r2SCAN+rVV10 run on YbSbI6 in C2 finished: Yb 5d contribution to N(E_F) in states per eV per Yb atom = 0.086, Yb 4f contribution to N(E_F) in states per eV per Yb atom = 3.56, Sb 5s contribution to N(E_F) in states per eV per Sb atom = 0.44, Sb 5p contribution to N(E_F) in states per eV per Sb atom = 0.009, I 5p contribution to N(E_F) in states per eV per I atom = 0.48
r2SCAN+rVV10 run on Np2H2I3Cl in P3m1 finished: electron DOS effective mass = 1.2 m₀, effective density of states at the conduction band edge at 300 K = 3.2e+19 per cm³, splitting between the lowest CB and the next like-spin CB = 0.23 eV, separation between E_c↑ and E_c↓ = 0.66 eV, hole effective mass m_p* = 11 m₀, hole DOS effective mass = 7.7 m₀
r2SCAN+U run on NiPdNpO6 (nickel palladium neptunium oxide) in P-31c finished: valence-band effective DOS at 300 K = 7.2e+20 per cm³, ΔE to next VB (same spin) = 0.00 eV, absolute energy difference between the majority- and minority-spin VBMs = 0.44 eV
hybrid DFT (HSE06) run on NaHS3 in P21 finished: calculated band gap = 2.75 eV
DFT (r2SCAN) run on Au2GaSn8 in C2/m finished: Au 5d PDOS per atom integrated over occupied states = 9.6, normalized first moment of the occupied Au 5d projected density of states about E_F = -5.29 eV, Ga 4s PDOS per atom integrated over occupied states = 1.3, normalized first moment of the occupied Ga 4s projected density of states about E_F = -6.27 eV, Ga 4p PDOS per atom integrated over occupied states = 2.1, normalized first moment of the occupied Ga 4p projected density of states about E_F = -4.41 eV
r2SCAN+U run on NiP2TeO8 in P21/m finished: average Bader volume per Ni atom = 10.1 Å^3, average Bader volume per P atom = 2.8 Å^3, average Bader volume per Te atom = 14.5 Å^3, average Bader volume per O atom = 14.4 Å^3
r2SCAN+rVV10 run on CoAu2(CN)8·8H2O in P-1 finished: nearest-neighbour O–H distance = 0.97 Å, nearest-neighbour C–N distance = 1.15 Å, nearest-neighbour Au–C distance = 1.99 Å, nearest-neighbour Co–O distance = 2.04 Å
DFT (r2SCAN) run on Sr-Ir-In compound SrIr2In5 in Immm finished: density of states at the Fermi energy including spin-orbit interaction = 0.47 per eV per atom
DFT (r2SCAN) run on BaTaF7 (barium tantalum fluoride) in Pa-3 finished: mean atomic volume = 13.5 A^3/atom
r2SCAN+U run on Li3Mg2WO6 in C2/m finished: electron m* (∥ a) = 1.6 m₀, electron effective mass perpendicular to the ab plane = 12 m₀, effective electron mass in the b direction = 15 m₀
DFT (r2SCAN) run on Ti2FeNi in Fm-3m finished: ε″ (interband, 0.5 eV) = 39, ε″ (interband, 0.75 eV) = 22, ε″ (interband, 1 eV) = 21, ε″ (interband, 1.25 eV) = 25, ε″ (interband, 1.5 eV) = 21, ε″ (interband, 2 eV) = 21
r2SCAN+rVV10 run on Ba6Sn7S20 (barium tin sulfide) in C2/c finished: ΔE(VB1–VB2) = 0.00 eV
hybrid DFT (HSE06) run on ZnH2P2O7 in C2/c finished: calculated band gap = 7.29 eV
DFT (r2SCAN) run on Ca-Ta-V-Ir compound CaTaVIr2 in I-4m2 finished: Ta quadrupolar coupling magnitude = 1937 MHz, highest zero-field quadrupole resonance frequency of the Ta nuclei = 415 MHz, electric field gradient V_zz at V = 2.90 ×10²¹ V/m², V quadrupolar asymmetry parameter η_Q = 0.00, V quadrupolar coupling magnitude = 3.65 MHz, highest zero-field quadrupole resonance frequency of the V nuclei = 0.782 MHz
DFT (r2SCAN) run on RbK2PdF5 (rubidium potassium palladium fluoride) in P4/mbm finished: K quadrupolar coupling magnitude = 3.57 MHz, highest zero-field quadrupole resonance frequency of the K nuclei = 1.81 MHz
DFT (r2SCAN) run on Pd-Pt-Al compound Pd5PtAl6 in Immm finished: ε″ (interband, 3 eV) = 8.9, ε″ (interband, 5 eV) = 5.4
hybrid DFT (HSE06) run on BaCrUO6 in C2 finished: calculated band gap = 2.41 eV
r2SCAN+rVV10 shifted to the HSE06 gap run on AsTeAt in P3m1 finished: static refractive index n(0) = 4.39, high-frequency dielectric constant = 19.2, refractive index at 589 nm = 5.22, long-wavelength birefringence = 0.522, birefringence (λ = 589 nm) = 0.306, direct optical absorption onset E_onset at 1 μm⁻¹ = 1.32 eV
r2SCAN+rVV10 run on Ni5GeSe2 in I4/mmm finished: mean atomic volume = 14.3 A^3/atom
r2SCAN shifted to the HSE06 gap run on Ca2AsPO7 in Cm finished: direct optical absorption onset E_onset at 1 μm⁻¹ = 6.56 eV, calculated onset–gap separation (E_onset − E_gap) = 0.34 eV, direct optical absorption onset E_onset at 10 μm⁻¹ = 7.45 eV, coefficient of direct absorption for 589 nm light = 0.00 per μm, theoretical maximum power conversion efficiency of a 0.5 μm thick solar cell from direct absorption = 0.0 %
DFT (r2SCAN) run on Sr2Pd2Ge3 (strontium palladium germanide) in Cmcm finished: Sr 4d contribution to N(E_F) in states per eV per Sr atom = 0.34, Pd 4d contribution to N(E_F) in states per eV per Pd atom = 0.29, Ge 4s contribution to N(E_F) in states per eV per Ge atom = 0.029, Ge 4p contribution to N(E_F) in states per eV per Ge atom = 0.49
DFT (r2SCAN) run on LiSmO2 (lithium samarium oxide) in P21/c finished: electron band mass = 1.50 m₀
DFT (r2SCAN) run on HfNiP (hafnium nickel phosphide) in P-6m2 finished: ε′(633 nm) = 2.9, absorptive part ε_2 of the complex permittivity for 633 nm light = 13
DFT (r2SCAN) run on Ti-Mn-Ga compound TiMn2Ga3 in Cmmm finished: modulus of rigidity (G) = 68.0 GPa, modulus of elasticity = 166 GPa, Poisson's ratio = 0.22, crystallographic density D_x = 6.90 g/cm3, bulk modulus of elasticity = 100 GPa, universal anisotropy factor A_U = 0.33